DFT results

Compound & Method & Remark & Adsorption energy at the step foot, relative to the free atom (negative = bound) [eV] \\
\hline
isolated Sb adatom at a close-packed step edge of Au(100) & PBEsol & not checked against measurements & -4.122 \\